## organosilicate glass (SiCOH) with CH2 as a quarter of its bridges (modelled as Si32C16O48H32), one CO molecule, at one cell's bottleneck, in a ring of 8 Si, 2 C and 6 O atoms, centred 1.32 Å from the nearest atom of the undisturbed glass, closest contact O to H 2.35 Å
transition-state theory on r2SCAN+rVV10 results
remark: not checked against measurements; the glass is a bond-switching model; the top is approximate, as no saddle converged; uncertain by an order of magnitude or more; a real film may be far more permeable
log10 of that cell's dilute-gas permeability in mol/(m s Pa) at 25 °C: -23.8
log10 of that cell's dilute-gas permeability in mol/(m s Pa) at 200 °C: -20.5
log10 of that cell's dilute-gas permeability in mol/(m s Pa) at 400 °C: -18.8

## Si₄O₅N₂ (amorphous), one CH4 molecule, one simulation cell's bottleneck, Si9N2O7 ring, centered 1.94 Å from the closest atom of the pristine glass, closest contact H···N = 2.05 Å
transition-state theory on r2SCAN+rVV10 results
remark: not checked against measurements; a learned potential made the glass; uncertain by an order of magnitude or more; a real film may be far more permeable
log10 of that cell's dilute-gas permeability in mol/(m s Pa) at 25 °C: -66.8
log10 of that cell's dilute-gas permeability in mol/(m s Pa) at 200 °C: -48.0
log10 of that cell's dilute-gas permeability in mol/(m s Pa) at 400 °C: -38.4
log10 of that cell's dilute-gas permeability in mol/(m s Pa) at 900 °C: -28.6

## amorphous SiOCN with 11% H (modelled as Si40O40N18C10H14), one HF molecule
transition-state theory on r2SCAN on r2SCAN+rVV10 geometries results
remark: not checked against measurements; the glass is a bond-switching model; may hold only below about 10^0 Pa; for the intact gas, which may also react with the glass; uncertain by an order of magnitude or more; a real film may be far more permeable; in some cells one of the path's saddles is unconfirmed, so the barrier may be too low, or the gas only turns or shifts at the saddle
decadic logarithm of the gas permeability coefficient in mol/(m s Pa), low-concentration limit, 25 °C, median of 5 model cells: -13.1

## a-SiCN:H with 39 at.% H (modeled as Si₃₆N₂₂C₂₈H₅₄), one He atom
transition-state theory on r2SCAN+rVV10 results
remark: not checked against measurements; the glass is a bond-switching model; uncertain by an order of magnitude or more; a real film may be far more permeable
decadic logarithm of the gas permeability coefficient in mol/(m s Pa), low-concentration limit, 25 °C, median of 5 model cells: -15.3
decadic logarithm of the gas permeability coefficient in mol/(m s Pa), low-concentration limit, 200 °C, median of 5 model cells: -14.4
decadic logarithm of the gas permeability coefficient in mol/(m s Pa), low-concentration limit, 400 °C, median of 5 model cells: -13.9

## Si₃₂P₄O₇₄ supercell representing PSG with Si/P = 8, one H2 molecule
transition-state theory on rev-vdW-DF2 on r2SCAN+rVV10 geometries results
remark: not checked against measurements; the glass is a bond-switching model; uncertain by an order of magnitude or more; a real film may be far more permeable
decadic logarithm of the gas permeability coefficient in mol/(m s Pa), low-concentration limit, 25 °C, median of 5 model cells: -21.5
decadic logarithm of the gas permeability coefficient in mol/(m s Pa), low-concentration limit, 200 °C, median of 5 model cells: -18.4
decadic logarithm of the gas permeability coefficient in mol/(m s Pa), low-concentration limit, 400 °C, median of 5 model cells: -16.8
decadic logarithm of the gas permeability coefficient in mol/(m s Pa), low-concentration limit, 900 °C, median of 5 model cells: -15.1

## a-SiCN:H with 21 at.% H (modeled as Si₄₆N₃₂C₂₆H₂₈), one Ne atom
transition-state theory on r2SCAN+rVV10 results
remark: not checked against measurements; the glass is a bond-switching model; uncertain by an order of magnitude or more; a real film may be far more permeable; in some cells the top is approximate, as no saddle converged
decadic logarithm of the gas permeability coefficient in mol/(m s Pa), low-concentration limit, 25 °C, median of 5 model cells: -31.1
decadic logarithm of the gas permeability coefficient in mol/(m s Pa), low-concentration limit, 200 °C, median of 5 model cells: -24.8
decadic logarithm of the gas permeability coefficient in mol/(m s Pa), low-concentration limit, 400 °C, median of 5 model cells: -21.5

## hydrogenated amorphous carbon (a-C:H) with 36% H (modelled as C96H54), one CH4 molecule, at one cell's bottleneck, in a ring of 17 C atoms, centred 1.57 Å from the nearest atom of the undisturbed glass, closest contact H to H 1.51 Å
transition-state theory on r2SCAN+rVV10 results
remark: not checked against measurements; the glass is a bond-switching model; a lower path may be missing; uncertain by an order of magnitude or more; a real film may be far more permeable
log10 of that cell's dilute-gas permeability in mol/(m s Pa) at 25 °C: -66.3
log10 of that cell's dilute-gas permeability in mol/(m s Pa) at 200 °C: -47.5
log10 of that cell's dilute-gas permeability in mol/(m s Pa) at 400 °C: -37.8

## Si₄₀C₄₄H₆₀ model of a-SiC:H at 42 at% H, one NH3 molecule, at one supercell's bottleneck, with a closest H–H contact of 1.65 Å and its centre 1.63 Å from the nearest atom of the empty host
transition-state theory on r2SCAN+rVV10 results
remark: not checked against measurements; the glass is a bond-switching model; a lower path may be missing; uncertain by an order of magnitude or more; a real film may be far more permeable
log10 of that cell's dilute-gas permeability in mol/(m s Pa) at 25 °C: -30.6
log10 of that cell's dilute-gas permeability in mol/(m s Pa) at 200 °C: -25.0
log10 of that cell's dilute-gas permeability in mol/(m s Pa) at 400 °C: -22.1